Computed values

vdW-DF2 predicts that AgCuHgS₄Sn in No. 82 (+1.5% biaxial strain in the (100) plane, other dimensions held) has a strain energy of 3.088 meV per atom and an average of the two in-plane principal stresses (tension taken as positive) of 1.327 GPa.
r2SCAN+D4 gives CSi in No. 136 (-2% uniaxial strain along [100]) a strain energy of 4.700 meV per atom and an applied uniaxial stress (σ > 0 for tension) of -6.784 GPa.
PBEsol predicts that AlIn₃P₃Sb in No. 6 (-1.2% uniaxial strain along [100]) has a strain energy of 0.635 meV per atom and an applied uniaxial stress (σ > 0 for tension) of -0.641 GPa.
PBEsol gives rhombohedral AlLaO₃ (+2% uniaxial strain along [11-20]) a strain energy of 3.297 meV per atom and an applied uniaxial stress (σ > 0 for tension) of 5.639 GPa.
r2SCAN gives Pb₃S₄Sr in No. 166 (+0.5% uniaxial strain along [1-100]) a strain energy of 0.136 meV per atom and an applied uniaxial stress (σ > 0 for tension) of 0.327 GPa.
MACE-MPA-0 (machine-learned potential) predicts that Gd3GaO in Pm-3m (-2.4% uniaxial strain along [001]) (remark: not the ground state) has a strain energy of 5.290 meV per atom and an applied uniaxial stress (σ > 0 for tension) of -3.265 GPa.
LDA predicts that BeHg₃S₃Te in No. 160 (-2.4% uniaxial strain along [1-100], other dimensions held) has a strain energy of 4.170 meV per atom and an applied uniaxial stress (σ > 0 for tension) of -2.162 GPa.
PET-MAD-S 1.6+D3(BJ) (machine-learned potential) predicts that In4AlAs4Sb in R3m (+1.5% shear strain between [1-100] and [11-20]) has a strain energy of 0.485 meV per atom and a τ of 0.387 GPa.
AM05 predicts that zinc-blende GaSb in F-43m (+0.75% shear strain between [110] and [001]) has a strain energy of 0.183 meV per atom and a τ of 0.280 GPa.
r2SCAN predicts that NbO₅V in No. 31 (+2.4% biaxial strain in the (001) plane, other dimensions held) has a strain energy of 10.99 meV per atom and an average of the two in-plane principal stresses (tension taken as positive) of 5.167 GPa.
PBEsol predicts that GaInLi₂Se₄ in No. 82 (+3% uniaxial strain along [001]) has a strain energy of 1.700 meV per atom and an applied uniaxial stress (σ > 0 for tension) of 0.785 GPa.
HSE06 predicts that Ba₆Ca₃MgSr₂ in No. 44 (+1.5% uniaxial strain along [100], other dimensions held) has a strain energy of 0.799 meV per atom and an applied uniaxial stress (σ > 0 for tension) of 0.288 GPa.